First-principles data

formula; space group; functional; remark; result; experiment
Ti3PtC; Imma; r2SCAN meta-GGA; -; "C_abs/V of a small sphere in water (400–700 nm) 12 μm²/μm³; C_abs/V of a small sphere in water (700–1350 nm) 5.0 μm²/μm³"; -
Mg3Ag6Ga2; C2/m; r2SCAN meta-GGA; -; "average Bader volume per Mg atom 6.6 Å^3; average Bader volume per Ag atom 23.1 Å^3; average Bader volume per Ga atom 20.2 Å^3"; -
Y3Pt4Sn4; Immm; r2SCAN meta-GGA; -; average volume per atom 22.0 Å3/atom; -
Nb4SnC2N; P-6m2; r2SCAN meta-GGA; -; "real part of the dielectric function at 633 nm 2.3; ε2 at 633 nm 21"; -
Ti5CrRu6; Immm; r2SCAN meta-GGA; -; "average Bader volume per Ti atom 9.0 Å^3; average Bader volume per Cr atom 10.6 Å^3; average Bader volume per Ru atom 19.2 Å^3"; -
FePtTe4; P2/m; r²SCAN+rVV10; -; "partial DOS of Fe 3d states at EF per eV and Fe atom 0.90; partial DOS of Pt 5d states at EF per eV and Pt atom 0.13; partial DOS of Te 5s states at EF per eV and Te atom 0.012; partial DOS of Te 5p states at EF per eV and Te atom 0.30"; -
CdAu2Br8; C2/c; r²SCAN+rVV10; -; "E_hull 0.0 meV atom⁻¹; atomisation energy per atom 2.30 eV atom⁻¹; calculated density 5.66 g/cm3; formation energy per atom including spin-orbit coupling -0.411 eV atom⁻¹"; -
ordered Hf0.75Ti0.25Pd3; P4/mmm; r2SCAN meta-GGA; -; "zz component of the Ti electric-field-gradient tensor in its principal axis system 1.96 ×10²¹ V/m²; asymmetry parameter of the electric field gradient at Ti 0.00; Ti NQCC (absolute value) 11.7 MHz; highest-frequency Ti NQR line 2.51 MHz"; -
CaRhGa4; Cmcm; r2SCAN meta-GGA; -; average volume per atom 18.1 Å3/atom; -
SrCa2(TeO3)3; P21; r2SCAN meta-GGA; -; heat of formation -2.12 eV atom⁻¹; -
CeAuAl; Pnma; r2SCAN meta-GGA; -; "stiffness matrix element C11 129 GPa; stiffness matrix element C12 44.0 GPa; stiffness matrix element C13 63.5 GPa; stiffness matrix element C22 132 GPa; stiffness matrix element C23 61.6 GPa; stiffness matrix element C33 91.9 GPa"; -
Cs2Ho2PaS6; C2/m; HSE06 hybrid DFT; 4f levels left out; theoretical smallest direct gap 1.95 eV; -
Sr2Au4Sn3Sb; P-4m2; r2SCAN meta-GGA; -; density of states at the Fermi level with spin-orbit coupling 0.39 per eV per atom; -
Ca2MgAu4Zn3; P-4m2; r2SCAN meta-GGA; -; theoretical band-gap energy (incl. SOC) 0.00 eV; -
ordered Hf2Sn0.5Ge0.5; P4/mcc; r2SCAN meta-GGA; -; "average Bader volume per Hf atom 19.0 Å^3; average Bader volume per Sn atom 25.6 Å^3; average Bader volume per Ge atom 22.1 Å^3"; -
ordered Hf0.25Ti0.75Zn2; P3m1; r2SCAN meta-GGA; -; "Drude plasma energy ħΩ_p 3.41 eV; √⟨v_F²⟩ 3.75 ×10⁵ m/s; ρ0 × λ 16.9 ×10⁻¹⁶ Ω m²; plasma frequency along the direction where it is lowest 3.18 eV; maximum plasma energy ħω_p 3.82 eV; resistivity–mean free path product along the best axis 12.8 ×10⁻¹⁶ Ω m²"; -
Y6CN2S2; C2/m; r2SCAN meta-GGA; -; "first-neighbor distance r(Y–C) 2.40 angstrom; first-neighbor distance r(Y–N) 2.43 angstrom; first-neighbor distance r(Y–S) 2.66 angstrom"; -
Gd4OsBr4; C2/c; r²SCAN+rVV10; -; average volume per atom 29.0 Å3/atom; -
PrNiGe3; Cmmm; r2SCAN meta-GGA; -; "first-neighbor distance r(Ni–Ge) 2.35 angstrom; first-neighbor distance r(Pr–Ge) 3.12 angstrom"; -
Sr2Ca3Mg; Cmmm; r2SCAN meta-GGA; -; "stiffness matrix element C44 14.2 GPa; stiffness matrix element C55 16.3 GPa; stiffness matrix element C66 8.2 GPa"; -
Sr2ThH8; Immm; r2SCAN meta-GGA; -; theoretical bandgap 2.11 eV; -
C10H8N4; P-1; r²SCAN+rVV10; -; "electron density-of-states effective mass 5.5 mₑ; CB effective density of states at 300 K 3.2e+20 cm⁻³; energy of the next conduction band above the lowest one 2.13 eV; mh 6.4 mₑ; valence band DOS mass 12 mₑ; effective density of states at the valence band edge at 300 K 9.8e+20 cm⁻³"; -
alpha-Bi2Ti4O11; -; HSE06 hybrid DFT; -; "theoretical smallest direct gap 3.95 eV; theoretical band-gap energy (incl. SOC) 3.59 eV; theoretical minimum vertical band gap in the presence of SOC 3.94 eV"; optical gap 3.24 eV (monoclinic, powder, UV-Vis diffuse reflectance)
Sr2Pt3Ge5; Ibam; r2SCAN meta-GGA; -; density of states at the Fermi level with spin-orbit coupling 0.33 per eV per atom; -
LaPt2Al9; I4_1/amd; r2SCAN meta-GGA; -; "stiffness matrix element C11 188 GPa; stiffness matrix element C12 94.7 GPa; stiffness matrix element C13 76.9 GPa; stiffness matrix element C33 148 GPa; stiffness matrix element C44 55.8 GPa; stiffness matrix element C66 84.0 GPa"; -
La4O4(PO4)Cl; Pmn2_1; r²SCAN shifted to the HSE06 gap; -; "direct absorption onset at α = 1 μm⁻¹ 6.36 eV; theoretical E_onset − Eg 0.31 eV; direct absorption onset at α = 10 μm⁻¹ 6.74 eV; coefficient of direct absorption for 589 nm light 0.00 per μm; theoretical maximum power conversion efficiency of a 0.5 μm thick solar cell from direct absorption 0.0 %"; -
Ti3TaGa2C2; P3m1; r2SCAN meta-GGA; -; heat of formation -0.81 eV atom⁻¹; -
LaSbO; C2/m; r2SCAN meta-GGA; -; "partial DOS of La 5d states at EF per eV and La atom 0.009; partial DOS of La 4f states at EF per eV and La atom 0.004; partial DOS of Sb 5s states at EF per eV and Sb atom 0.004; partial DOS of Sb 5p states at EF per eV and Sb atom 0.029; partial DOS of O 2p states at EF per eV and O atom 0.001"; -
RbNaGa2Br8; R-3; HSE06 hybrid DFT; -; "theoretical smallest direct gap 4.79 eV; theoretical band-gap energy (incl. SOC) 4.63 eV; theoretical minimum vertical band gap in the presence of SOC 4.63 eV"; -
Ti5Ru3; P4/mmm; r2SCAN meta-GGA; -; "Bader partial charge averaged over Ti sites 1.00 e; Bader partial charge averaged over Ru sites -1.64 e"; -
Ti3SBr7; P3m1; r²SCAN+U+rVV10 shifted to the HSE06 gap; -; "long-wavelength index of refraction 2.19; high-frequency dielectric constant 4.81; 589 nm refractive index 2.38; long-wavelength birefringence 0.148; optical anisotropy Δn (589 nm) 0.275; direct absorption onset at α = 1 μm⁻¹ 2.26 eV"; -
TiRuIrAl; F-43m; HSE06 hybrid DFT; -; "theoretical smallest direct gap 1.01 eV; theoretical band-gap energy (incl. SOC) 0.91 eV; theoretical minimum vertical band gap in the presence of SOC 1.00 eV"; -